OH-terminated m-HfO2(-111) (terminal OH: 2.3 nm⁻², bridging OH: 2.3 nm⁻²), Cl atom (bonded to Hf of the surface; accepting an H bond from O) of reacted SiCl4 (split into Cl3Si (on Hf and O) and Cl (on Hf)), θ = 0.76 nm⁻²
functional: HSE06 ΔSCF on r²SCAN+rVV10 geometries
remark: not checked against measurements; other products may be lower
Cl 2p3/2 binding energy shift relative to Cl bonded to Si in gas-phase SiCl4: -4.00 eV

non-crystalline SiO2 carrying 4.1 fluorine atoms per nm² of surface, Cl atom (bonded to Si of the surface) of reacted MoOCl4 (split into Cl3MoO (on O) and Cl (on Si)), θ = 0.69 nm⁻²
functional: PBEsol ΔSCF on r²SCAN+rVV10 geometries
remark: not checked against measurements; one small patch, and a learned potential made the glass; the surface is metastable, as it has a lower form; other products may be lower
Cl 2p3/2 binding energy shift relative to Cl bonded to Mo in gas-phase MoOCl4: 0.15 eV

Ru(0001)-(2×2) with 0.25 ML of O in hcp sites, Cl atom (in Cl3Hf; bonded to Hf, and to Ru of the surface; one of 2 alike) of the adsorbed product of the step HfCl4 → HfCl3* + Cl*, θ = 0.99 nm⁻²
functional: r²SCAN ΔSCF on r²SCAN+rVV10 geometries
remark: not checked against measurements; the product may have lower forms
ΔBE(Cl 2p3/2) vs. Cl bonded to Hf in HfCl4(g) (adsorbate-free surface work function Φ added): -2.44 eV
initial-state part of BE(Cl 2p3/2) + Φ(adsorbate-free surface) − BE(2p3/2 of Hf-bonded Cl in HfCl4 gas): 0.20 eV
final-state term of ΔBE(Cl 2p3/2) vs. Cl bonded to Hf in gas-phase HfCl4, after adding the work function Φ of the adsorbate-free surface: -2.64 eV

pristine α-Al2O3(0001), Cl atom (bonded to Ta; Cl-Ta 2.44 Å) of intact adsorbed TaCl5, θ = 0.73 nm⁻²
functional: r²SCAN ΔSCF on r²SCAN+rVV10 geometries
remark: not checked against measurements
ΔBE(Cl 2p3/2) vs. Cl bonded to Ta at 2.27 Å in TaCl5(g): -3.43 eV
initial-state part of the Cl 2p3/2 shift (relative to Cl bonded to Ta in gaseous TaCl5, 2.27 Å from its heavy neighbour): -2.42 eV
final-state (screening) part of the Cl 2p3/2 shift (relative to Cl bonded to Ta in gaseous TaCl5, 2.27 Å from its heavy neighbour): -1.01 eV

hydrogen-passivated Si(100)-2×1 surface with a single H on every dimer atom, Cl atom (bonded to Nb; Cl-Nb 2.26 Å) of intact adsorbed NbCl5, θ = 0.85 nm⁻²
functional: HSE06 ΔSCF on r²SCAN+rVV10 geometries
remark: not checked against measurements; less sure, as electrons probably drifted into a level that the hole pulls down
ΔBE(Cl 2p3/2) vs. Cl bonded to Nb at 2.27 Å in NbCl5(g): -1.69 eV

adsorbate-free Mo (110) facet, Cl atom (in Cl4Ta; bonded to Ta, and to Mo of the surface; one of 2 alike) of the adsorbed product of the step TaCl5 → TaCl4* + Cl*, θ = 0.89 nm⁻²
functional: r²SCAN ΔSCF on r²SCAN+rVV10 geometries
remark: not checked against measurements; the product may have lower forms
Cl 2p3/2 XPS chemical shift (work function of the adsorbate-free surface added) from the average of the chemically distinct Cl atoms bonded to Ta in gas-phase TaCl5: -2.23 eV
initial-state part of the Cl 2p3/2 shift (relative to Cl bonded to Ta in gaseous TaCl5, the mean over its unlike such atoms, after adding the adsorbate-free surface's work function): 0.08 eV
final-state (screening) part of the Cl 2p3/2 shift (relative to Cl bonded to Ta in gaseous TaCl5, the mean over its unlike such atoms, after adding the adsorbate-free surface's work function): -2.31 eV

adsorbate-free Ir (111) facet, Cl atom (bonded to Mo) of intact adsorbed MoOCl4, θ = 0.98 nm⁻²
functional: PBEsol ΔSCF on r²SCAN+rVV10 geometries
remark: not checked against measurements; partly dissociated, with a bond stretched by over 18%; at best metastable, as a reacted form is lower; a charge-transfer final state, so the main line may lie higher
ΔBE(Cl 2p3/2) vs. Cl bonded to Mo in MoOCl4(g) (adsorbate-free surface work function Φ added): -2.40 eV